Calculated properties

At the HSE06 level, CoSc2Ta3O6F12 in P-3 shows a calculated smallest valence-to-conduction band separation at the same k-point of 2.29 eV.
According to r2SCAN, LiVO3 in P21/c (remark: without LO-TO splitting) has a top zone-centre optical mode of 1037 cm⁻¹.
At the r²SCAN+rVV10 level, the lithium tin bismuth antimonide LiSnBi2Sb in R-3m, rhombohedral shows a total magnetic moment per atom of 0.00 μB/atom.
At the r²SCAN+U level, a (11-20)-oriented surface of strontium mercury manganese oxide Sr4HgMn2O9 in P321, trigonal shows a specific surface energy of 0.89 J m-2.
According to HSE06, MgVS2 in P4/mmm has a calculated smallest valence-to-conduction band separation at the same k-point of 2.69 eV.
At the r2SCAN level, a (101)-oriented surface of Zn2SnSiSb4 in I-4, tetragonal (remark: may be polar) shows a specific surface energy of 0.61 J m-2.
At the r²SCAN+U level, the strontium copper oxide Sr5Cu6O14 in P-1, triclinic shows a density of 4.85 g/cc.
At the DD-RSH-CAM with spin-orbit coupling level, the zinc beryllium sulfide ZnBeS2 in I-42d, tetragonal shows a calculated energy by which the lowest direct gap exceeds the band gap with the DD-RSH-CAM functional of 0.00 eV.